Calculated properties

Q: What does DFT-HSE06 give for As3S4Cl (space group Pmn2_1, orthorhombic)?
A: The calculated E_gap is 3.25 eV.

Task: estimate the DFT-r2SCAN result for uranium hafnium carbide (UHfC2) (space group R-3m, rhombohedral).
Answer: compression modulus 164 GPa

Q: What does r2SCAN+rVV10 give for Na2Cd3(PO4)2F2 (space group P21/c) (no spin)?
A: The formation energy is -2.27 eV/atom.

Q: What does DFT-HSE06 give for arsenolite (As4O6)?
A: The calculated Eg^dir is 5.47 eV and the calculated Eg (with SOC) is 5.37 eV.
Measurements on As4O6 (Fd-3m) find a band gap of 4.0 eV (senarmontite type).